First-principles data

With r2SCAN molecular dynamics, we obtain for the recoil ejection of Cl from the surface of initially bare cubic TaN(100), then modified (N replaced by 3 Cl: 1.3 per nm²) (kick along the outward normal to the Cl atom, which has 1 Cl-Ta bond to the surface and is outermost, 0.77 nm² cell at 0 K, one trajectory after a recoil of 4.697 eV) (remark: the fragment may still share charge with the slab where its flight was stopped) a magnetic moment within the Cl's atomic spheres (at 10.39 fs) of 0.00 μB, a magnetic moment within the Cl's atomic spheres (at 23.03 fs) of 0.01 μB, a magnetic moment within the Cl's atomic spheres (at 38.27 fs) of 0.05 μB, a magnetic moment within the Cl's atomic spheres (at 55.11 fs) of 0.22 μB and a magnetic moment within the Cl's atomic spheres (at 71.95 fs) of 0.31 μB.